Calculated properties

| Compound | Symmetry | Case | Method | Remark | Result |
|---|---|---|---|---|---|
| AlN | - | Fe atom occupying an Al lattice site, charge -1, spin 2, about Cs symmetry, nucleus: Al with 4 N at 1.84 to 1.91 Å, 3.09 Å from the atom with the most spin | r2SCAN on HSE06 geometries | - | aluminum-27 nuclear quadrupole coupling eQV_zz/h -4.24 MHz; Voronoi atomic spin population ρ 0.005 electrons |
| adsorbate-free RuAl(110) | - | ordered monolayer of the carboxylic acid C12H25NO2 (R-COOH → RCOO* + ½ H2, R = 11-aminoundecyl), 3.99 molecules/nm², 1 per cell | rev-vdW-DF2 | this kind of calculation missed its lab check; r2SCAN+rVV10's magnetism here may be an artefact; such tilts were far too large | polar angle of the tail axis measured from the substrate normal 45 ° |
| freestanding (001)-oriented monoclinic Hf$_{0.5}$Zr$_{0.5}$O$_2$ (P21/c) thin film with a thickness of 6 cation layers | - | Hf and Zr in alternate planes, 2×1 cell, bare, doped with 1 La for Hf and 1 interstitial H per 53 Å² cell, dopants in the second cation layer at the face with the lower vacuum level before doping | LDA on r2SCAN+rVV10 geometries | not checked against measurements; includes a move of the H to the surface | energy to dissolve hexagonal La$_2$O$_3$ along with H$_2$O in the host and precipitate monoclinic HfO$_2$ -0.180 eV per La; change with doping in E$_{vac}$(high) − E$_{vac}$(low), with high and low denoting the faces as ranked before doping 0.28 eV |
| monoclinic HfO2 | P21/c | Ca on Hf's site next to Si on Hf's site, charge -1, spin 1/2, about C1 symmetry, nucleus: Hf with 7 O at 1.99 to 2.27 Å, 2.24 Å from the atom with the most spin | PBEsol on HSE06 geometries | this charge is never the stable one; the isotropic part lacks core polarization | A$_{iso}$(¹⁷⁷Hf) -14.7 MHz; ¹⁷⁷Hf dipolar HFC A$_{dip}$ (A∥ = A$_{iso}$ + 2A_dip) -0.56 MHz |
| initially adsorbate-free Al(111) slab with Cl added at an areal density of 4.8 nm⁻² | - | recoil ejection of AlCl from the surface, kick along the outward normal to the group fragment of 1 Al and 1 Cl as a whole, which has 3 Al-Cl bonds to the surface and whose Al lies 2.08 Å below the highest atom, 0.83 nm² cell at 0 K, one trajectory after a recoil of 6.75 eV | r2SCAN molecular dynamics | - | angle between the AlCl$_3$ velocity and the surface normal at the moment of escape 10 °; in-plane translational energy of AlCl$_3$ on leaving the surface 0.01 eV; rotation-vibration kinetic energy of the AlCl$_3$ fragment as it breaks free of the surface 2.35 eV; kinetic energy in the slab upon escape of the AlCl$_3$ species 0.55 eV; maximum slab-atom displacement d$_{max}$ as the AlCl$_3$ clears the surface 0.84 Å |
| amorphous multicomponent oxide with In, Ga and Zn cations in a mole ratio of 1:4:1 | - | O atom (neighbours Ga at 1.83 Å (which has 4 O), Ga at 1.97 Å (5 O), In at 2.16 Å (5 O); 3.82 Å from the defect) at an O vacancy (charge 0; the missing O was bonded to 1 Ga and 2 Zn; nearest metals Zn at 1.5 Å, Ga at 1.7 Å, Zn at 1.9 Å, Ga at 3.2 Å and In at 3.6 Å), spectral broadening 1 eV, measured ZnO peak used as the energy calibration standard | LAK with a full core hole on r2SCAN geometries | not checked against measurements; a learned potential made the glass; includes a lasting rearrangement of the glass | O K-edge absorption cross section at the 1st of 2 peaks 1.09 Mb; σ$_{abs}$ at O K-edge peak 2 of 2 0.71 Mb |
| amorphous SiO$_2$ surface model (OH coverage = 4.1 nm⁻²) | - | band of the Hf-Cl stretch of Cl bonded to Hf (one mode per cell) at the reacting site before the step (O)2HfCl2* + H2O → (O)2HfCl(OH)* + HCl (earlier: HfCl4 binds at O-H and loses Cl as HCl, then the grafted group loses Cl as HCl to another O-H), cell area 1.5 nm² | rev-vdW-DF2 | one small patch, and a learned potential made the glass | ⟨d⟩ of the stretching bonds 2.317 Å |
| monoclinic ZrO$_2$ | P2$_1$/c | N–Nb complex (N$_{O}$–Nb$_{Zr}$), charge -1, spin 1/2, on the O site with 4 Zr at a mean 2.21 Å, about C1 symmetry, nucleus: Nb with 6 O at 2.03 to 2.28 Å and 1 N at 2.04 Å, part of the defect and with the most spin | PBEsol on HSE06 geometries | transition-metal guests' couplings missed their lab check; much of the isotropic part may be the PAW potential's error; the PAW potential put a test molecule's isotropic part far off; the orbital term is left out, and may be large | isotropic HFCC of niobium-93 -123 MHz |